Simulation summary

Hf<sub>2</sub>ScN<sub>3</sub> in P-3m1, point defect N<sub>i</sub> by DFT-r2SCAN → binding energy of one added N atom -2.55 eV, volume that one added N atom takes up 13.9 Å³, change of the cell's net moment with one N atom added 0.00 μB
Ti<sub>8</sub>ON<sub>3</sub> in C2/m, point defect N<sub>i</sub> by DFT-r2SCAN → binding energy of one added N atom 3.61 eV, volume that one added N atom takes up 1.3 Å³, change of the cell's net moment with one N atom added 0.00 μB
Zr<sub>4</sub>SiC<sub>3</sub> in P6<sub>3</sub>/mmc, point defect N<sub>i</sub> by DFT-r2SCAN → binding energy of one added N atom 1.35 eV, volume that one added N atom takes up 5.4 Å³, change of the cell's net moment with one N atom added 0.00 μB
Mn5Si3-type Y<sub>5</sub>Si<sub>3</sub>, point defect N<sub>i</sub> by DFT-r2SCAN → binding energy of one added N atom 3.61 eV, volume that one added N atom takes up -3.3 Å³, change of the cell's net moment with one N atom added 0.00 μB